* gaseous TaO(NH2)2⁺, singlet, cation of: diamidooxotantalum: ωB97X-D3(BJ) Hirshfeld atomic charge of Ta 1.17 e, Hirshfeld atomic charge of O -0.30 e, partial charge carried by each NH₂ moiety in the Hirshfeld scheme 0.06 e
* wurtzite ZnO (P63mc), Co on Zn's site, charge 0, spin 3/2, about C3v symmetry, nucleus: Co with 4 O at 1.97 to 1.99 Å, part of the defect and with the most spin: hybrid DFT (HSE06) (remark: transition-metal guests' couplings missed their lab check; the orbital term is left out, and may be large) ⁵⁹Co principal hyperfine coupling constant (smallest in magnitude) -143 MHz, cobalt-59 hyperfine coupling tensor eigenvalue with the second-largest absolute value -143 MHz, largest-magnitude principal value of the ⁵⁹Co hyperfine tensor -152 MHz, core-polarization contribution to the isotropic hyperfine coupling of ⁵⁹Co -228 MHz
* amorphous Si₃N₄ surface with 4.3 NH₂ nm⁻² and 4.3 NH nm⁻², reaction N-H* + Hf(MeCp)2Me(OMe) → N-Hf(MeCp)2(OMe)* + CH4 (Hf(MeCp)2Me(OMe) = methoxo(methyl)bis(methylcyclopentadienyl)hafnium) at a full inhibitor layer of acetylacetone (enol) (bound by Hacac + NH2* → C5H7O2* + NH3; 3.4 per nm²), 1.16 nm² surface unit cell, gas-phase pressure of 10 Pa: transition-state theory on r2SCAN+rVV10 (remark: not checked against measurements; from a constrained structure, not a true saddle; its edge-sharing tetrahedra may be unusually reactive; one patch of a glass that a learned potential made; the final products' energy is unknown; the slab has a lower form; with estimated vibrations) log10(net TOF / s⁻¹) at 150 °C, without competing reactions -88.2, log10(net TOF / s⁻¹) at 250 °C, without competing reactions -72.2, log10(net TOF / s⁻¹) at 350 °C, without competing reactions -61.4
* interstitial H atom near the interface of a SiO₂ layer on Si(111), 0.1 Å deep in the amorphous SiO₂ measured from interface #2, number of Si bonds 2 for charge +1 e and 1 for charge -1 e: hybrid DFT (HSE06) (remark: one site in one model; this method missed its lab check; includes rebonding) mass-weighted displacement ΔQ between charge states +1 and -1 5.8 amu^½ Å
* the gas-phase ion-pair formation e⁻ + HfCp(NH2) → HfCp⁺ + NH2⁻ + e⁻: ωB97M-V//ωB97X-D3(BJ) (remark: not checked against measurements; spin-contaminated; a ground state's spin is unsure) 0 K thermochemical threshold energy 9.82 eV
* Sc₄BCl₆ (Pbam), geometry optimized at the r²SCAN level, axis convention c < a < b: DFT (PBEsol) ρ₀λ product along a (constant mean free path approximation) 209 ×10⁻¹⁶ Ω m², (ρ₀λ)_b, constant mean free path 195 ×10⁻¹⁶ Ω m², c-axis ρ₀λ figure of merit in the constant-mean-free-path approximation 20.6 ×10⁻¹⁶ Ω m², resistivity times electron mean free path (same λ for all states, from the directional mean of the conductivity) 51.4 ×10⁻¹⁶ Ω m²
* interstitial H near the interface of amorphous HfO2 on amorphous InGaZnO4, 5.6 Å into the amorphous HfO2 from interface 2, bonded to 1 O at charge +1, bonded to 2 Hf at charge -1: HISS (remark: one site in one model; one charge is only metastable; the same calculation in HSE06 missed its lab check) (+1/-1) charge transition level above the VBM of amorphous InGaZnO₄ 4.28 eV
* wurtzite GaN (P63mc), interstitial F next to interstitial F, charge -1, spin 1/2, about Cs symmetry, nucleus: N with 3 Ga at 1.90 to 1.96 Å, with the most spin: PBEsol on HSE06 geometries isotropic ¹⁴N hfcc 24.5 MHz, dipolar hyperfine coupling T of ¹⁴N (A∥ = A_iso + 2T) 35.4 MHz, ¹⁴N NQCC 3.29 MHz, local spin population from Voronoi analysis 0.719 electrons
* (001) silicon with Al₂O₃ over an interlayer of SiO₂, mean line of the regular Al atoms inside the amorphous Al2O3 in a stack: HSE06 ΔSCF (remark: one small model of the interface) depth of the Al 2p core level below the Si valence band maximum, calibrated using one measured XPS peak 75.28 eV
* NbPd₂ (Immm), monocrystalline with (010) top facet, current flow along [100], zero surface specularity: r2SCAN + a Boltzmann size-effect model (remark: not checked against measurements; its bulk resistivity comes from a calculation that missed its lab check) ρ(295 K) of a square wire, w = h = 5 nm 18.5 uOhm cm, ρ(295 K) of a square wire, w = h = 10 nm 14.0 uOhm cm, ρ(295 K) of a square wire, w = h = 20 nm 11.7 uOhm cm
* 2H-MoS₂, C_S-Hᵢ pair, 2H polytype, at the measured lattice, charge -1, C3v symmetry, local vibrational mode: the 2nd highest of 5, a bend or wag of H across its bond to C, 2-fold degenerate: hybrid DFT (HSE06) harmonic vibrational frequency 871 cm⁻¹
* Si (Fd-3m), ordered alloy with Se substituting for 1 of 16 Si atoms, charge-neutral Si₁₅Se cell with F-43m symmetry, sheared on the (111) plane in the [11-2] direction, remaining stresses relaxed to zero: DFT (r2SCAN) (remark: not checked against measurements; earlier instabilities weren't tested) ideal shear strength (first maximum of the true stress) 7.44 GPa, engineering shear strain at peak shear stress 35 %, Δτ_ideal/τ_ideal(pure host) -21.4 %
* CH₂CH₂CH₂CH₂CH₂ ring adsorbed on Al/Ni-terminated NiAl(110): r2SCAN+rVV10//rev-vdW-DF2 (remark: the same calculation in rev-vdW-DF2 missed its lab check) ΔE_ads (negative for stable adsorption) -0.41 eV, E_form using CH₄ gas and H₂ gas as references 3.51 eV
* amorphous Ga-Zn-O with Ga:Zn = 1:5, O atom (bonded to 4 Zn; 3.02 Å from the defect) at an O vacancy holding one H (charge -1; as H on metal; the missing O was bonded to 2 Ga and 1 Zn; nearest metals Ga at 1.7 Å, Zn at 1.8 Å, Ga at 2.5 Å, Zn at 3.1 Å and Zn at 3.3 Å): HSE06 on r2SCAN geometries (remark: such values missed their lab check; a learned potential made the glass; metals trap two of the electrons, and in HSE06 such forms are almost never as stable as charge +1) ¹⁷O quadrupole coupling C_Q (eQV_zz/h) 2.29 MHz
* CNHC(ads) → CNC(ads) + H(ads) on the Ni(111) surface: harmonic transition-state theory on rev-vdW-DF2 (remark: this method missed its lab check on barriers) log10 of the forward rate constant in s⁻¹ at 200 °C 1.6, log10 of the forward rate constant in s⁻¹ at 300 °C 3.6, log10 of the forward rate constant in s⁻¹ at 400 °C 5.0, lg(k_rev/s⁻¹) at 300 °C, site-normalised, unit coverages 0.8
* single SnTe sheet adopting the SnS crystal structure, at +4% strain along the armchair axis with the other axis held, in a form with the polar displacement turned along the zigzag axis, on the polar form's lattice: DFT (r2SCAN) (remark: not checked against measurements) energy relative to the polar phase 103.53 meV per 4-atom cell